Calculated properties

thermal ALD of MoSi2 on Mo/Si-terminated tetragonal MoSi2(110) from MoH2Cp2, then SiH3Cl, doses: 10 Pa for 2 s then 100 Pa for 10 s, with 5 s purges | a mean-field microkinetic model on RPBE//rev-vdW-DF2 (worse than guessing on published processes) (remark: this model missed its lab check; the precursor already loosens a ligand as it lands; the model has no sink for the precursor's carbon, so any that stays limits growth; no growth of MoSi2, with solid C favoured; that may be false, as this functional puts deposition too far uphill) | net Mo growth per cycle (400 °C) 0.00 atoms/nm² | net Si growth per cycle (400 °C) 0.00 atoms/nm²
thermal atomic layer deposition of Mo2N from MoOCl4 followed by (CH3)2NNH2 on the Mo/N-terminated (001) surface of β-Mo2N, doses: 10 Pa for 2 s then 100 Pa for 10 s, with 5 s purges | a mean-field microkinetic model on optB88-vdW//rev-vdW-DF2 (worse than guessing on published processes) (remark: this model missed its lab check; the model lacks some of a nitride's states, so a lack of growth may be false; no growth of Mo2N, with solid MoCl2 favoured; that may be false, as this functional puts deposition too far uphill) | net Mo growth per cycle (100 °C) 0.00 atoms/nm² | net N growth per cycle (100 °C) 0.00 atoms/nm² | net Mo growth per cycle (200 °C) 0.00 atoms/nm² | net N growth per cycle (200 °C) 0.00 atoms/nm² | net Mo growth per cycle (300 °C) 0.00 atoms/nm² | net N growth per cycle (300 °C) 0.00 atoms/nm²
thermal ALD of Mo5Si3 on Si-terminated Mo5Si3(110) using MoH2Cp2 and SiH3N(CH3)2 dosed in that order, doses: 10 Pa for 2 s then 100 Pa for 10 s, with 5 s purges | a mean-field microkinetic model on rev-vdW-DF2 (worse than guessing on published processes) (remark: this model missed its lab check; the model has no sink for the precursor's carbon, so any that stays limits growth; no growth of Mo5Si3, with solid C favoured; that may be false, as this functional puts deposition too far uphill) | net Mo growth per cycle (100 °C) 0.00 atoms/nm² | net Si growth per cycle (100 °C) 0.00 atoms/nm²
thermal ALD of Mo on Mo(110) from MoO2(acac)2, then AlH3(N(CH3)3), doses: 10 Pa for 2 s then 100 Pa for 10 s, with 5 s purges, acac: acetylacetonate | a mean-field microkinetic model on r2SCAN+rVV10//rev-vdW-DF2 (worse than guessing on published processes) (remark: this model missed its lab check; the model has no sink for the precursor's carbon, so any that stays limits growth; saturation is unsure, as dense layers rebuild the surface; the cycles deposit an excess of the co-reactant's metal, with solid Al2O3 favoured; the co-reactant alone keeps depositing its own metal; not yet steady) | net Mo growth per cycle (200 °C) 0.00 atoms/nm²